First-principles data

With r2SCAN meta-GGA, we obtain for Fe2AuO in Ima2 an enthalpy of formation of -0.5 eV/atom.
With r2SCAN meta-GGA, we obtain for La2IrGa12 in P4/nbm an enthalpy of formation of -0.5 eV/atom.